Calculated properties

GeHCl2⁺ → GeHCl⁺ + Cl (gas phase)
functional: ωB97M-V//ωB97X-D3(BJ)
remark: not checked against measurements
dissociation energy at 0 K: 3.73 eV

gas-phase dissociation (SiH2O)3⁺ → H5O3Si3⁺ (SMILES O1[SiH]O[SiH2]O[SiH2]1) + H, parent molecule: cyclotrisiloxane
functional: ωB97M-V//ωB97X-D3(BJ)
remark: not checked against measurements
dissociation energy at 0 K: 0.19 eV

gas-phase dissociation dmbd⁺ → CH3C(CH2)CCH2 + CH3⁺, parent molecule: 2,3-dimethyl-1,3-butadiene
functional: ωB97M-V//ωB97X-D3(BJ)
remark: not checked against measurements
dissociation energy at 0 K: 5.19 eV

the gas-phase dissociation PHCl⁻ → PCl⁻ + H
functional: ωB97M-V//ωB97X-D3(BJ)
remark: not checked against measurements
dissociation energy at 0 K: 3.37 eV

the gas-phase dissociation GeOBr2⁻ → GeOBr⁻ + Br
functional: ωB97M-V//ωB97X-D3(BJ)
remark: not checked against measurements
dissociation energy at 0 K: 1.71 eV

gas-phase dissociation Si(CH2Ph)Cl3⁻ → Si(CH2Ph)Cl2 + Cl⁻
functional: ωB97M-V//ωB97X-D3(BJ)
remark: not checked against measurements
dissociation energy at 0 K: 1.68 eV

the gas-phase dissociation TiClBr2⁻ → TiClBr⁻ + Br
functional: ωB97M-V//ωB97X-D3(BJ)
remark: not checked against measurements; unsure, as CCSD(T) disagrees; a ground state's spin is unsure
dissociation energy at 0 K: 4.64 eV

gas-phase fragmentation of the RuH anion to H⁻ and neutral Ru
functional: ωB97M-V//ωB97X-D3(BJ)
remark: not checked against measurements; spin-contaminated; an atom's spin-orbit lowering may be too small
dissociation energy at 0 K: 2.64 eV

NH2⁻ loss from Ta(NH2)3⁻ to form Ta(NH2)2 in the gas phase
functional: ωB97M-V//ωB97X-D3(BJ)
remark: not checked against measurements; more diffuse functions might bind the anion more; the ion is at best metastable
dissociation energy at 0 K: 3.48 eV

gas-phase fragmentation reaction [Sn(SiH3)4]⁺ → [SiH3]⁺ + Sn(SiH3)3
functional: ωB97M-V//ωB97X-D3(BJ)
remark: not checked against measurements
dissociation energy at 0 K: 2.35 eV

gas-phase fragmentation reaction [AlF2(NH2)]⁺ → [NH2]⁺ + AlF2
functional: ωB97M-V//ωB97X-D3(BJ)
remark: not checked against measurements
dissociation energy at 0 K: 5.57 eV

gas-phase dissociation GaF3(NHMe2)⁺ (in loosely held pieces) → GaF2(NHMe2) + F⁺
functional: ωB97M-V//ωB97X-D3(BJ)
remark: not checked against measurements
dissociation energy at 0 K: 13.52 eV

the gas-phase dissociation OAc⁻ → CO2 + CH3⁻, parent molecule: the neutral radical of the acetato ligand
functional: ωB97M-V//ωB97X-D3(BJ)
remark: not checked against measurements
dissociation energy at 0 K: 2.56 eV

gas-phase dissociation La(SMe)3⁻ → La(SMe)2⁻ (rearranged) + SMe
functional: ωB97M-V//ωB97X-D3(BJ)
remark: not checked against measurements
dissociation energy at 0 K: 3.85 eV

reaction POF⁺(g) → PF(g) + O⁺(g)
functional: ωB97M-V//ωB97X-D3(BJ)
remark: not checked against measurements; unsure, as CCSD(T) disagrees
dissociation energy at 0 K: 9.01 eV

gas-phase dissociation Cu(acac)(PH3)⁺ → Cu(acac) + PH3⁺, acac: acetylacetonato
functional: ωB97M-V//ωB97X-D3(BJ)
remark: not checked against measurements; the double hybrid and the other functionals disagree
dissociation energy at 0 K: 3.96 eV

gas-phase dissociation GaH2(OSiMe3)⁺ → GaH2⁺ + OSiMe3
functional: ωB97M-V//ωB97X-D3(BJ)
remark: not checked against measurements
dissociation energy at 0 K: 2.76 eV

gas-phase dissociation SeEtF⁺ → SeEt + F⁺
functional: ωB97M-V//ωB97X-D3(BJ)
remark: not checked against measurements
dissociation energy at 0 K: 12.10 eV

gas-phase dissociation nBuSH⁺ → nPr⁺ (rearranged) + CH2SH, parent molecule: 1-butanethiol
functional: ωB97M-V//ωB97X-D3(BJ)
remark: not checked against measurements
dissociation energy at 0 K: 1.62 eV

reaction SiCl3(OAc)⁺(g) → SiCl2(OAc)(g) + Cl⁺(g)
functional: ωB97M-V//ωB97X-D3(BJ)
remark: not checked against measurements
dissociation energy at 0 K: 7.63 eV

gas-phase dissociation SbHMe⁺ → SbMe⁺ + H
functional: ωB97M-V//ωB97X-D3(BJ)
remark: not checked against measurements
dissociation energy at 0 K: 2.52 eV

gas-phase reaction NiCl(OH)⁻ → Ni(OH)⁻ + Cl
functional: ωB97M-V//ωB97X-D3(BJ)
remark: not checked against measurements; a ground state's spin is unsure
dissociation energy at 0 K: 5.46 eV

gas-phase reaction SiHFBrI⁻ → SiHFBr⁻ + I
functional: ωB97M-V//ωB97X-D3(BJ)
remark: not checked against measurements
dissociation energy at 0 K: 1.82 eV

gas-phase dissociation Ti(NH2)(NMe2)2⁺ → Ti(NH2)(NMe2)⁺ + NMe2
functional: ωB97M-V//ωB97X-D3(BJ)
remark: not checked against measurements
dissociation energy at 0 K: 3.58 eV

the gas-phase dissociation CoCp(CO)2⁺ → Co(CO)2 + Cp⁺
functional: ωB97M-V//ωB97X-D3(BJ)
remark: not checked against measurements; unsure, as CCSD(T) disagrees; the double hybrid and the other functionals disagree; may be wrong, to judge by measurements
dissociation energy at 0 K: 4.80 eV

reaction HfHCl3⁺(g) → HfHCl2(g) + Cl⁺(g)
functional: ωB97M-V//ωB97X-D3(BJ)
remark: not checked against measurements
dissociation energy at 0 K: 7.67 eV

SeOCl2⁺ → SeCl2⁺ + O (gas phase)
functional: ωB97M-V//ωB97X-D3(BJ)
remark: not checked against measurements
dissociation energy at 0 K: 2.04 eV

gas-phase dissociation SiH2Me2⁺ → SiH2Me + CH3⁺
functional: ωB97M-V//ωB97X-D3(BJ)
remark: not checked against measurements
dissociation energy at 0 K: 3.65 eV

H⁻ + CBrI2 dissociation channel of isolated CHBrI2⁻
functional: ωB97M-V//ωB97X-D3(BJ)
remark: not checked against measurements
dissociation energy at 0 K: 4.58 eV

AlCl2⁺ + AsH3 dissociation channel of isolated AlCl2(AsH3)⁺
functional: ωB97M-V//ωB97X-D3(BJ)
remark: not checked against measurements
dissociation energy at 0 K: 1.86 eV

gas-phase dissociation BMe2(O2CH)⁻ → BMe(O2CH)⁻ + CH3
functional: ωB97M-V//ωB97X-D3(BJ)
remark: not checked against measurements; the ion is at best metastable
dissociation energy at 0 K: 2.56 eV

gas-phase dissociation AlH2Ph⁻ → AlHPh + H⁻
functional: ωB97M-V//ωB97X-D3(BJ)
remark: not checked against measurements
dissociation energy at 0 K: 3.26 eV